Computed values

At the r²SCAN level, the (11-20) Y2CS surface [P63/mmc, no. 194] (7.3 Å thick layer) shows a surface energy of 1.5 J/m2.
At the GGA-PBEsol level, the (100) ordered HgSe0.5Te0.5 surface [P-4m2, no. 115] (15.7 Å thick layer) shows a surface energy of 0.2 J/m2.
According to PET-MAD-S 1.6 (machine-learned potential), the (010) Mo2WTa2 surface [Fmm2, no. 42] (6.8 Å thick layer) has a surface energy of 2.9 J/m2.
At the PET-OMat-S+D3(BJ) (machine-learned potential) level, the (10-10) surface of hexagonal CsVCl3 [P63/mmc] (12.4 Å film) (remark: not the ground state) shows a surface energy of 0.2 J/m2.
At the HSE level, the (100) Ni5Mo surface [Cmmm, no. 65] (3.6 Å thick layer) (remark: doubtful: it includes the strain energy of another functional's geometry) shows a surface energy of 2.5 J/m2.
At the r²SCAN level, the (110) surface of TlCuHfS3 [Cmcm] (7.1 Å film) shows a surface energy of 0.5 J/m2.
At the PET-OMat-S (machine-learned potential) level, the (0001) surface of CoNi2 [P-3m1] (6.0 Å film) shows a surface energy of 1.9 J/m2.
At the HSE level, the (11-20) surface of CsTlZn2Sb2 [P-3m1] (9.0 Å film) shows a surface energy of 0.3 J/m2.